When BaSc2S4 [Pmma] (temperature: 300) is calculated with Boltzmann equation in PET-MAD, on a structure that the potential relaxed and DFT didn't, the direction-averaged lattice thermal conductivity at 300 K from the phonon BTE with a machine-learning interatomic potential is 4.17 W/m·K, the lattice contribution to the thermal conductivity at 300 K, maximum over all directions (Boltzmann transport, machine-learnt potential) is 5.77 W/m·K, the MLIP-BTE phonon thermal conductivity at 300 K, minimised over all directions is 2.81 W/m·K, the max-to-min anisotropy ratio of the phonon thermal conductivity at 300 K from BTE calculations with a machine-learned force field is 2.05, the direction-averaged LTC in the isotopically pure limit at 300 K (MLP-based phonon BTE) is 4.19 W/m·K and the MLIP-BTE average phonon linewidth normalized by frequency at 300 K is 1.6 %.